Computed values

We ran r²SCAN+rVV10 on an inhibitor layer of butyl(dimethylamino)dimethylsilane (bound by SiMe2(nBu)(NMe2) + H* → SiC6H15* + C2H7N) on methylated amorphous SiO₂ as a model for SiOCH, with 2.8 Si–CH₃ nm⁻² and 1.4 OH nm⁻² (lateral cell area: 1.45 nm²) (remark: this method missed its lab check on layers' densities and losses; another form might fill its gaps; one patch of a glass that a learned potential made; the slab may have a lower form) and found that its ΔE per molecule added, θ = 0 → 0.7 nm⁻² is -1.28 eV and its ΔE per molecule added, θ = 0.7 → 1.4 nm⁻² is 0.18 eV. When wurtzite AlN doped with 8.33% In on the cation sites ((0001) film, equibiaxial strain +2%, one SQS realization, cell contents Al₄₄In₄N₄₈) is calculated with r²SCAN+rVV10, the effective number of nearest neighbors of Al is 4.0, the mean Al bond length is 1.914 Å, the effective number of nearest neighbors of In is 4.0, the mean In bond length is 2.127 Å, the effective number of nearest neighbors of N is 3.9 and the mean N bond length is 1.922 Å. When the gas-phase dissociative ionization e⁻ + MoCp2Cl2 → MoCpCl2 + Cp⁺ + 2 e⁻ is calculated with r²SCAN-D4//ωB97X-D3(BJ) (remark: not checked against measurements), the thermochemical threshold at 0 K is 10.54 eV. We ran optB88-vdW//rev-vdW-DF2 on the dissociation of RuO(Me-amd)* into Ru(Me-amd)* and O* on the Ru(0001) surface (Me-amd: N,N'-dimethylacetamidinate) (remark: this method puts whole depositions too far uphill) and found that its ΔE_rxn (species adsorbed separately) is -0.22 eV. When B₁₂Lu in #225 (at the r2SCAN equilibrium geometry) is calculated with PBEsol + Boltzmann transport with a constant relaxation time (remark: the same calculation in r2SCAN missed its lab check on Hall coefficients for a constant mean free path), the 295 K ordinary Hall coeff. (low field, − for electrons, + for holes) is -4.45 ×10⁻¹⁰ m³/C. We ran LC-ωPBE-D3(BJ)/SMD//B3LYP-D4 with no outer waters and a literature proton hydration energy on the reaction [Ru(NH₃)₃(H₂O)₃]²⁺ ⇌ [Ru(NH₃)₃(OH)(H₂O)₂]⁺ + H⁺ in aqueous solution (remark: the same calculation in ωB97M-V/SMD missed its lab check; the method's mean absolute error on like measurements is 4.1 log units) and found that its ionisation constant pKa at 25 °C is 16.5. We ran transition-state theory on r²SCAN+rVV10 on the reaction Cl* + SiH3Me → H* + SiH2MeCl (SiH3Me = methylsilane) on Si(100)-(2×1) with two Cl per dimer, one on each dimer atom (in-plane cell area 1.18 nm², pressure of the gas 10 Pa) (remark: this method missed its lab check on sticking probabilities) and found that its Arrhenius activation energy of the reaction from the adsorbed state at 250 °C is 1.46 eV, its log10 of the pre-exponential factor for the reaction from the adsorbed state in s⁻¹ at 250 °C is 10.9, its log10[k(250 °C)/s⁻¹] for the adsorbed precursor state reacting is -3.2, its log10 of the rate constant of the reverse reaction in s⁻¹ at 250 °C is -0.7 and its log10 of the reactive sticking coefficient at 250 °C is -16.8. We ran r²SCAN+rVV10 on ZrO₂:Ca (Pca2₁, 3.12% cation-site substitution, 1.56% of O sites vacant for charge balance) (fully relaxed, one Zr₃₁CaO₆₃ special quasirandom structure (SQS), single-domain, x_1 along the long axis and x_3 along P, with P referenced to fluorite) (remark: not checked against measurements) and found that its e33 is -1.49 C/m², its e31 is -1.33 C/m², its e32 is -1.86 C/m², its e15 is -0.20 C/m² and its e24 is 0.69 C/m².